Computed values

1. MoP2 in Cmc21, +1.5% uniaxial strain along [100]: PET-OMAD-S (machine-learned potential) V/N 14.5 A^3/atom
2. Ru<sub>2</sub>Ni in Cmcm, #63: GGA-PBEsol crystal density 11.60 g/cm3, average nearest-neighbor distance ⟨d<sub>NN</sub>⟩ 2.570 Å, lattice parameter a 3.669 Å, b lattice parameter 11.13 Å, lattice parameter c 3.656 Å, average of the 12 shortest interatomic distances from the Ru site 2.602 Å
3. Sn<sub>2</sub>Zn<sub>3</sub>S<sub>3</sub>Se<sub>2</sub> in R3m, #160: GGA-PBEsol crystal density 4.626 g/cm3, average nearest-neighbor distance ⟨d<sub>NN</sub>⟩ 2.469 Å, lattice parameter a 3.894 Å, lattice parameter c 56.39 Å, average of the 4 shortest interatomic distances from the Zn site 2.390 Å
4. Mn<sub>7</sub>Ru in Im-3m, #229: rMS-RPBEl (remark: doubtful: the cell isn't fully relaxed) ΔE<sub>f</sub> 0.09 eV per atom
5. BaOsGeO<sub>6</sub> in P-31m, #162: r²SCAN crystal density 6.154 g/cm3, average nearest-neighbor distance ⟨d<sub>NN</sub>⟩ 1.988 Å, lattice parameter a 5.218 Å, lattice parameter c 11.36 Å
6. TiPt<sub>2</sub>Al<sub>5</sub> in I4/mmm, #139, +2.4% strain along [100], no Poisson relaxation: HSE computed VBM–CBM gap 0.00 eV
7. Pb4SnS2Se3 in R-3m, +2% biaxial strain in the (0001) plane, other dimensions held: r²SCAN average nearest-neighbor distance ⟨d<sub>NN</sub>⟩ 3.052 Å, d<sub>min</sub>(Pb–first shell) 3.038 Å, maximum distance from Pb to its first-shell neighbors 3.121 Å
8. Zn<sub>2</sub>SbTi<sub>3</sub>O<sub>8</sub> in R-3m, #166, +1% isotropic strain within the (10-10) plane: GAM density of states within about 0.4 eV of the Fermi energy 0.385 states/eV per atom
9. Ti<sub>4</sub>IrCo in P4/mmm, #123: vdW-DF (remark: doubtful) maximum site-projected spin moment 0.311 μ_B
10. LaFeSe<sub>3</sub> in Pnma, #62: MS-B86bl (remark: doubtful: it includes the strain energy of another functional's geometry) ΔE<sub>f</sub> -1.04 eV per atom
11. MgPb2Sn2S5 in R3m: PET-OMAD-S (machine-learned potential) V/N 23.2 A^3/atom
12. KAgGe<sub>2</sub>H<sub>6</sub> in Pm, #6: HSE Debye temperature Θ<sub>D</sub> from the average sound velocity 144.0 K